Q: What does vdW-DF-cx give for Sb substituting for Al in wurtzite AlN (P63mc) (1 in 36) (remark: doubtful: it includes the strain energy of another functional's geometry)?
A: The energy of substitution is 7.00 eV.

Q: What does r2SCAN meta-GGA give for Zr substituting for Ti in TiMo3Si2C6 (P3m1) (1 in 4)?
A: The energy of substitution is 0.55 eV.

Task: estimate the r2SCAN meta-GGA result for niobium incorporated on the titanium sublattice (NbTi) (8-fold site) in Mn5Si3-type Ti<sub>5</sub>Si<sub>3</sub> (1-in-30 replacement).
Answer: energy of substitution 0.21 eV

Q: What does AM05 give for Sn substituting for Sb (site 1 of 2) in In2AsSb (P1) (1 in 8) (remark: doubtful: it includes the strain energy of another functional's geometry)?
A: The energy of substitution is 0.85 eV.

Task: estimate the DFT (PBEsol) result for Cd substituting for Ag in CoNiAgCu (Pmm2) (1 in 8).
Answer: energy of substitution -0.26 eV

Task: estimate the PET-OMat-S (machine-learned potential) result for zirconium incorporated on the gold sublattice (ZrAu) in TiAu<sub>2</sub> (I4/mmm) (1-in-18 replacement).
Answer: energy of substitution 0.98 eV

Q: What does HSE06 hybrid DFT give for Te substituting for Cl in CdC4N2H4Cl2 (C2/m) (1 in 4)?
A: The energy of substitution is 2.82 eV.

Task: estimate the DFT (PBEsol) result for Sc substituting for Ga (site 2 of 2) in β-Ga2Se3 (Cc) (1 in 20).
Answer: energy of substitution -1.70 eV

Q: What does PET-MAD-S 1.6+D3(BJ) (machine-learned potential) give for silver incorporated on the zinc sublattice (AgZn) (site 1 of 2) in Sr<sub>2</sub>Zn<sub>2</sub>As<sub>3</sub> (C2/m) (1-in-12 replacement)?
A: The energy of substitution is 0.85 eV.

Task: estimate the DFT (PBEsol) result for indium incorporated on the aluminum sublattice (InAl) in A15 Mo<sub>3</sub>Al (Pm-3n) (1-in-8 replacement).
Answer: energy of substitution 1.59 eV

Task: estimate the DFT-LDA result for silicon incorporated on the gallium sublattice (SiGa) (4-fold site) in SrRh<sub>2</sub>Ga<sub>2</sub> (Cmme) (1-in-12 replacement) (remark: doubtful: it includes the strain energy of another functional's geometry).
Answer: energy of substitution -0.41 eV

Task: estimate the DFT (PBEsol) result for lead incorporated on the gallium sublattice (PbGa) (site 4 of 6) in a sheet of Ga<sub>3</sub>SeS<sub>2</sub> (1-in-18 replacement).
Answer: energy of substitution 2.01 eV

Q: What does r2SCAN meta-GGA give for indium incorporated on the aluminum sublattice (InAl) in Sr<sub>2</sub>Pd<sub>4</sub>Zn<sub>3</sub>Al (P-4m2) (1-in-4 replacement)?
A: The energy of substitution is 0.22 eV.

Task: estimate the HSE06 hybrid DFT result for calcium incorporated on the sodium sublattice (CaNa) in elpasolite Cs<sub>2</sub>NaYbCl<sub>6</sub> (1-in-4 replacement).
Answer: energy of substitution -5.34 eV

Q: What does PBEsol+D3(BJ) give for arsenic incorporated on the selenium sublattice (AsSe) (next to 1 Cd and 3 Mg) in MgCdZnSe<sub>3</sub> (P3m1) (1-in-12 replacement) (remark: doubtful: it includes the strain energy of another functional's geometry)?
A: The energy of substitution is 2.67 eV.

Q: What does DFT (PBEsol) give for S substituting for Se (site 2 of 3) in HgZn2Se3 (Cc) (1 in 18)?
A: The energy of substitution is -0.16 eV.